Formula  Space group  Case  Functional  Remark  Result
Ca₂LaPt₂PdGa₃  Amm2, no. 38  at 3 GPa  DFT-r2SCAN  -  density of states within about 0.2 eV of the Fermi level 0.543 states/eV per atom
IrSnTe₄  P2/m, no. 10  -  OFR2  -  density of states within about 0.2 eV of the Fermi level 0.375 states/eV per atom
Co₂Pt₂Ni₃  C2/m, no. 12  -  HSE03  doubtful: it relaxed to a cell whose proportions differ from the given one's by over 8%  density of states within about 0.2 eV of the Fermi level 0.344 states/eV per atom; spin polarisation near the Fermi level -32.71 %; largest spin moment on one atom 2.329 μB
Cr4CoNiB4  Pmmm  -  OFR2  -  density of states within about 0.2 eV of the Fermi level 0.674 states/eV per atom
ordered PtS₁.₅Te₀.₅  P3m1, no. 156  -  vdW-DF3-opt2  -  density of states within about 0.2 eV of the Fermi level 0.284 states/eV per atom
Mg₅NiIn  P4/mmm, no. 123  -0.75% biaxial strain in the (001) plane  DFT-r2SCAN  -  density of states within about 0.2 eV of the Fermi level 0.374 states/eV per atom; mean in-plane stress, positive in tension -0.421 GPa
ordered W₁.₅Mo₀.₅Si  Fmm2, no. 42  on the lattice of Ta3MoSi2  DFT-r2SCAN  -  density of states within about 0.2 eV of the Fermi level 0.646 states/eV per atom
CrMnPd₆  P4/mmm, no. 123  -  DFT-PBEsol  -  density of states within about 0.2 eV of the Fermi level 1.292 states/eV per atom; spin polarisation near the Fermi level 35.87 %; largest spin moment on one atom 3.799 μB; magnetocrystalline anisotropy (positive for an easy axis) 0.057 meV/atom; magnetocrystalline anisotropy per volume (positive for an easy axis) 0.645 MJ/m³; orbital moment of the most magnetic element 0.021 μB